First-principles data

When the (100) surface of FeCo2Pt [I-4m2] (3.6 Å film) is calculated with r2SCAN meta-GGA, the magnetic moment is 1.95 μB/atom. When Ba2 Bi4 Ca1 Li4 Sr1 [C2/m, no. 12] is calculated with PET-OMat-S (machine-learned potential), the formation energy is -0.81 eV per atom. We ran GGA-PBEsol on intermetallic Ru₂Co₃Ni [P3m1, no. 156] and found that its DOS near EF (about ±0.2 eV) is 1.087 states/eV per atom, its spin polarisation near the Fermi level is -23.42 %, its G_VRH is 126.9 GPa, its Hill-averaged Young's modulus is 326.9 GPa, its C11 is 448.5 GPa and its C12 is 185.2 GPa. We ran r2SCAN meta-GGA on Al2 Ga3 N2 P3 [Cm, no. 8] and found that its formation energy is -0.59 eV per atom. We ran r2SCAN meta-GGA on Pt2Co3NiCu6 [Cm] and found that its DOS near EF (about ±0.4 eV) is 0.650 states/eV per atom, its spin polarisation near the Fermi level is -48.77 %, its max. atomic spin moment ms is 2.007 μB and its mixing enthalpy with respect to Amm2 PtNi₂Cu₃ and Amm2 PtCo₂Cu₃ is 7.190 meV/atom. When a (1 1 0) slab of intermetallic Ti₅In₄ [I4/mmm, no. 139] (7.1 Å thick film) is calculated with r2SCAN meta-GGA, the workfunction is 4.36 eV. When intermetallic Fe₂Co₃Pd₂ [C2/m, no. 12] is calculated with GGA-PBEsol, the formation energy is 0.07 eV per atom. When Cu2Al5 [I4/mmm] is calculated with GAM, the theoretical band gap is 0.00 eV. We ran PET-OMAD-S+D3(BJ) (machine-learned potential) on Br1 I1 S2 Zr1 [P1̄, no. 2] and found that its B0 is 25 GPa. We ran DFT-LDA on neutral selenium on the platinum site (Se_Pt) in SnPtSe₄ (tin platinum selenide) [P3̄m1, no. 164] (24-site supercell, all Δμ = 0 relative to the elemental phases) (remark: doubtful: it includes the strain energy of another functional's geometry) and found that its ΔEf is 1.51 eV. We ran HSE06 hybrid DFT on a neutral Ga-on-Hf antisite (site 1 of 2) in Hf2GaN [R3m] (28-atom cell, from the pure elements) (remark: doubtful: it includes the strain energy of another functional's geometry) and found that its ΔEf is 2.95 eV. We ran GGA-PBEsol on a (0 1 0) slab of MnAlB (manganese aluminum boride) [C2/m, no. 12] (5.8 Å thick film) and found that its workfunction is 4.50 eV. When zirconium incorporated on the hafnium sublattice (Zr_Hf) in HfTiSnS₆ (hafnium titanium tin sulfide) [R3, no. 146] (substitution level 1/4) is calculated with DD-PBE0, the theoretical largest energy gap near the Fermi level is 0.949 eV and the theoretical HOMO-LUMO energy gap ΔEHL is 0.949 eV. We ran GGA-PBEsol on the neutral scandium vacancy (V_Sc) (15-fold site) in Sc₂Ru₁₂P₇ (scandium ruthenium phosphide) [P6̄, no. 174] (periodic cell with 42 atoms) and found that its DOS near EF (about ±0.4 eV) is 0.609 states/eV per atom. When a (110) slab of intermetallic RuCo₂Al (~8 Å thick, outermost Al replaced by Pt) is calculated with HSE06 hybrid DFT, the magnetic moment is 1.46 μB/atom. We ran PET-OMat-S (machine-learned potential) on Ir5Co9 [P3m1] and found that its C44 is 90.23 GPa and its ν (Hill average) is 0.259. We ran optB88-vdW on neutral interstitial silicon (Siᵢ) in Ge3 Si5 Sn4 [Pm, no. 6] (24-site supercell, all Δμ = 0 relative to the elemental phases) (remark: doubtful: it includes the strain energy of another functional's geometry) and found that its ΔEf is 3.05 eV. When cadmium incorporated on the lutetium sublattice (Cd_Lu) in thortveitite-type lutetium disilicate (substitution level 1/6) is calculated with BLYP, the net spin magnetization integrated over the cell is 1 μB and the max. atomic spin moment ms is 0.178 μB. We ran r2SCAN meta-GGA on intermetallic Co₄NiPt₄Cu [Cm, no. 8] and found that its formation energy is -0.04 eV per atom. We ran r2SCAN+D3(BJ) on AlTe [C2/m] and found that its density ρ is 4.096 g/cm3, its avg. NN distance rNN is 2.609 Å and its avg. distance from Al to its 4 NNs is 2.641 Å. When intermetallic LaSc₂Ni [P4/mmm, no. 123] is calculated with MS-PBEl, the DOS near EF (about ±0.4 eV) is 1.087 states/eV per atom. When platinum incorporated on the gold sublattice (Pt_Au) in intermetallic BaAuCu [P6̄m2, no. 187] (substitution level 1/8) is calculated with vdW-DF3-opt2 (remark: doubtful), the DOS near EF (about ±0.4 eV) is 0.380 states/eV per atom. When aluminum incorporated on the cobalt sublattice (Al_Co) in CdCo₂F₆ (cadmium cobalt fluoride) [P3̄1m, no. 162] (substitution level 1/6) is calculated with BLYP, the theoretical HOMO-LUMO energy gap ΔEHL is 0.000 eV. We ran r2SCAN meta-GGA on intermetallic SrZnGa₃ [Fmm2, no. 42] and found that its cell length a is 6.147 Å, its cell length b is 6.126 Å, its unit cell dimension c is 10.88 Å, its density ρ is 5.870 g/cm3, its avg. NN distance rNN is 2.705 Å and its average distance from Ga to the nearest atom is 2.568 Å. We ran GGA-PBEsol on a neutral Zr vacancy in Zr2Ti2CrN5 [I4/mmm] (50-atom cell, from the pure elements) and found that its ΔEf is 4.11 eV. We ran GGA-PBEsol on the neutral rhodium vacancy (V_Rh) (next to 6 Ga, 6 Rh and 2 Sc) in intermetallic ScRh₄Ga₃ [Pmmm, no. 47] (32-site supercell, all Δμ = 0 relative to the elemental phases) and found that its ΔEf is 1.82 eV. When intermetallic Co₅Cu₂Al₇ [P4/mmm, no. 123] is calculated with r2SCAN meta-GGA, the formation energy is -0.48 eV per atom. When Na₂SnI₄ (sodium tin iodide) [Cmmm, no. 65] is calculated with GGA-PBEsol, the G_VRH is 6.66 GPa, the Hill-averaged Young's modulus is 16.70 GPa, the ν (Hill average) is 0.253, the speed of sound (longitudinal, polycrystalline) is 2.169 km/s, the polycrystalline shear wave velocity is 1.247 km/s and the Debye temperature from elastic wave velocities is 123.5 K. When a sheet of YClBr2 [C2/m] (1 layer) is calculated with HSE06+D3(BJ), the theoretical Eg (direct) is 5.519 eV. When sodium incorporated on the strontium sublattice (Na_Sr) (8-fold site) in strontium hafnium oxide [Cmcm, no. 63] (substitution level 1/8) is calculated with HSE06 hybrid DFT (remark: doubtful: the k-mesh, or the interpolation on it, may be too coarse), the theoretical largest energy gap near the Fermi level is 5.618 eV. In the lab, undoped SrHfO3 (cubic perovskite, Pm-3m) shows a band gap of 6.1 eV. When intermetallic MgAg₈In₂ [C2/m, no. 12] is calculated with GGA-PBEsol, the lowest zone-centre optic mode frequency (negative when imaginary) is 62.97 cm⁻¹. When the (100) surface of Ni4Au2Sn7 [C2/m] (13.2 Å film) is calculated with GGA-PBEsol, the E_surf is 0.99 J/m2.